- BaSr2Au6 intermetallic, (10-10) film, ~7 Å slab cut parallel to {11-20} of the hexagonal parent structure, with Ag occupying the outermost Au sites: DFT-LDA vacuum work function 3.8 eV
- Ni3Pt5Si8Ge8 [I4/mmm, No. 139]: r2SCAN+rVV10 (remark: doubtful: it includes the strain energy of another functional's geometry) formation energy per atom -0.3 eV atom⁻¹
- disilicon carbide [I41/amd, No. 141], nitrogen substituting for carbon, sublattice concentration 1/10: r²SCAN unit-cell parameter a 3.331 Å, lattice parameter c 14.17 Å, average of the 4 shortest interatomic distances from the doping site 1.952 Å, ΔV_atom/V_atom 0.018 %
- palladium indium arsenide Pd3In2As [Cmc21, No. 36], (100) face, film thickness 11.6 Å: r²SCAN (remark: doubtful: the cells may differ in a second way, such as a distortion that only some of them made, so their differences needn't come from the stated change) density of states N(E) averaged over approximately EF ± 0.2 eV 0.511 states/eV per atom